Simulation summary

CaTaB4 (P6/mmm)
functional: r²SCAN
spectral reflectance R(λ) at 450 nm: 38 %
spectral reflectance R(λ) at 550 nm: 52 %
spectral reflectance R(λ) at 633 nm: 53 %
spectral reflectance R(λ) at 650 nm: 53 %

V2RuB2 (P4/mbm)
functional: r²SCAN
spectral reflectance R(λ) at 450 nm: 58 %
spectral reflectance R(λ) at 550 nm: 54 %
spectral reflectance R(λ) at 633 nm: 54 %
spectral reflectance R(λ) at 650 nm: 54 %

Sc3TaN4 (Cmmm)
functional: r²SCAN
spectral reflectance R(λ) at 450 nm: 13 %
spectral reflectance R(λ) at 550 nm: 47 %
spectral reflectance R(λ) at 633 nm: 74 %
spectral reflectance R(λ) at 650 nm: 77 %

B2 HfRu (Pm-3m)
functional: r²SCAN
spectral reflectance R(λ) at 450 nm: 46 %
spectral reflectance R(λ) at 550 nm: 50 %
spectral reflectance R(λ) at 633 nm: 53 %
spectral reflectance R(λ) at 650 nm: 53 %

Y4InTe3 (Cmmm)
functional: r2SCAN+rVV10
spectral reflectance R(λ) at 450 nm: 30 %
spectral reflectance R(λ) at 550 nm: 35 %
spectral reflectance R(λ) at 633 nm: 37 %
spectral reflectance R(λ) at 650 nm: 37 %

SrRh2Ga3 (P6/mmm)
functional: r²SCAN
spectral reflectance R(λ) at 450 nm: 44 %
spectral reflectance R(λ) at 550 nm: 43 %
spectral reflectance R(λ) at 633 nm: 39 %
spectral reflectance R(λ) at 650 nm: 42 %

BaIn3Sn2 (C2/m)
functional: r²SCAN
spectral reflectance R(λ) at 450 nm: 62 %
spectral reflectance R(λ) at 550 nm: 63 %
spectral reflectance R(λ) at 633 nm: 63 %
spectral reflectance R(λ) at 650 nm: 63 %

Ti4CuGa (Cmmm)
functional: r²SCAN
spectral reflectance R(λ) at 450 nm: 51 %
spectral reflectance R(λ) at 550 nm: 56 %
spectral reflectance R(λ) at 633 nm: 58 %
spectral reflectance R(λ) at 650 nm: 59 %